Calculated properties

Calculations on a Zn atom (bonded to 4 O; 3.91 Å from the defect) at an O vacancy (charge +2; the missing O was bonded to 2 Ga and 1 Zn; nearest metals Ga at 1.6 Å, Zn at 1.9 Å, Zn at 2.5 Å, Ga at 2.8 Å and Zn at 3.1 Å) in am-InGaZnO₄ with DFT-r2SCAN (remark: not checked against measurements; a learned potential made the glass; includes a lasting rearrangement of the glass; without the cell's charged background, about 0.2 eV higher per unit of positive charge; with the core hole its sign may differ) yield an initial-state contribution to the Zn 1s binding energy shift from the average over Zn atoms in the defect-free film of 0.02 eV and a Zn 1s BE shift (initial state only, same atom, defective minus pristine) of 0.15 eV.